Simulation summary

SrY2S3 in P-3m1
functional: HSE06
remark: doubtful: it includes the strain energy of another functional's geometry
formation energy per atom: -2.24 eV/atom

HfBaAs₂ in C2/m
functional: r²SCAN
DOS within ~0.4 eV of E_F: 0.145 states/eV per atom
modulus of rigidity (Hill average): 43.59 GPa
Young's modulus (Voigt–Reuss–Hill average): 108.2 GPa
Poisson's ratio (Hill): 0.240
longitudinal wave speed c_L in a polycrystal: 4.191 km/s
transverse wave speed c_T in a polycrystalline solid: 2.449 km/s

In3GaAs4 in P3m1, (11-20) surface, 6.3 Å film
functional: r²SCAN
CBM depth below vacuum: 4.22 eV

MoTiC(11-20) in R3m, thickness t = 7.5 Å
functional: HSE06
remark: doubtful: the cells may differ in a second way, such as a distortion that only some of them made, so their differences needn't come from the stated change
DOS within ~0.2 eV of E_F: 0.455 states/eV per atom

Ta2CuAl5 in P4/mmm, neutral Cu vacancy, 32-atom cell, from the pure elements
functional: PET-OMat-S (machine-learned potential)
energy of formation: 1.50 eV

YTe2, (100) film, about 11 Å thick
functional: BEEF-vdW
theoretical energy band gap: 0.00 eV

AuMn₂Zr₃ in P4/mmm, point defect Mn(Zr)⁰ (13-fold site), 24-atom supercell, referenced to the pure elements
functional: PET-OMat-S (machine-learned potential)
energy of formation: 1.25 eV

InFeZr₂ in P4/mmm
functional: r²SCAN
remark: doubtful: it relaxed to a cell whose proportions differ from the given one's by over 8%; without LO-TO splitting
highest phonon wavenumber at q = 0 (without LO–TO splitting): 201 cm-1

CaZnGa3 in I-4m2, (100) surface, 8.3 Å film
functional: PBEsol
specific surface energy: 0.98 J m-2

Sc2ZnAl in P4/mmm
functional: WC
DOS within ~0.4 eV of E_F: 0.651 states/eV per atom

AuYSrSe₂S in Pm
functional: r²SCAN
remark: doubtful
harmonic average of the effective mass of holes over crystal directions: 0.625 m0

InMg₇ in Fm-3m, point defect Pb(In), 1 out of 8
functional: BEEF-vdW
remark: doubtful
energy of substitution: 0.18 eV

L10 IrV(101) in P4/mmm, thickness t = 13.1 Å
functional: r²SCAN
theoretical energy band gap: 0.00 eV

LaCoNiAs2 in I-4m2
functional: HISS
theoretical energy band gap: 0.00 eV

Ni₂CoRu(11-20) in P-6m2, thickness t = 7.6 Å
functional: HSE06
remark: doubtful: the run may have ended in a false, metastable or unconverged electronic or spin state
DOS within ~0.2 eV of E_F: 0.263 states/eV per atom
spin polarization around the Fermi energy: -3.09 %
highest spin magnetic moment among all atomic sites: 2.254 μB

Ga₂Pd₄ScMg in P4/mmm, point defect Cu(Pd), 1 out of 16
functional: r²SCAN+rVV10
remark: doubtful: it includes the strain energy of another functional's geometry
energy of substitution: 1.09 eV

MnCuBaSe₃(110) in Cmcm, thickness t = 7.6 Å
functional: r²SCAN
theoretical energy band gap: 0.00 eV

Al₈Au(001) in I4/mmm, thickness t = 6.0 Å
functional: HSE06
theoretical energy band gap: 0.00 eV

LaB₇C in P-6m2
functional: optPBE-vdW
formation energy per atom: 0.30 eV/atom

BaTa₂O₆ (barium metatantalate) in P4/mmm, point defect V(O)⁰ (2-fold site), 36 atoms per supercell
functional: TASK
remark: doubtful: the moment doesn't fit the electron count, so bands are partly filled on this k-mesh
net μ_spin per cell: 1.555 μB
highest spin magnetic moment among all atomic sites: 0.268 μB

Sc₅As₄Se(110) in I4/m, thickness t = 12.1 Å
functional: r²SCAN+D3(BJ)-ATM
work function Φ: 3.79 eV

Sb₄S₂SeTe₃ in Cm, nanosheet, number of layers: 2
functional: HSE06+D3(BJ)
remark: doubtful
ionization energy: 6.15 eV

GaSc₆YN₈ in Pmm2, point defect Y(Sc)⁰ (site 5 of 6), 32-atom supercell, referenced to the pure elements
functional: PBEsol
remark: doubtful: the cells may differ in a second way, such as a distortion that only some of them made, so their differences needn't come from the stated change
energy of formation: 1.09 eV

Mg2AuZn3 in Fmmm, neutral Au-on-Mg antisite (next to 2 Au, 2 Mg and 10 Zn), 36-atom cell, from the pure elements
functional: MACE-MPA-0 (machine-learned potential)
energy of formation: 0.09 eV